At the HSE06 level, the La_i defect in alpha-B3LaO6 shows an E(+3/+2) - E_VBM of 4.35 eV, an E_CBM - E(+3/+2) of 3.05 eV, an E(0/−1) - E_VBM of 6.07 eV and an E_CBM - E(0/−1) of 1.32 eV.

According to r2SCAN with HSE06 band edges, the Mg_Al defect in monoclinic Al7BN8 (Cm) (site 4b at 0.34 0.24 0.17) (remark: further charges may be stable) has an E(+2/−1) - E_VBM of 1.13 eV and an E_CBM - E(+2/−1) of 3.95 eV.